AuAg2Na3F6 [C2/m, monoclinic] by WC (remark: doubtful: it includes the strain energy of another functional's geometry) → mixing energy relative to NaAgF2 and NaAuF2 in the C2/m structure -10.55 meV/atom
Au2AgNa3F6 [C2/m, monoclinic] by SCAN0 (remark: doubtful: it includes the strain energy of another functional's geometry) → mixing energy relative to NaAgF2 and NaAuF2 in the C2/m structure -15.86 meV/atom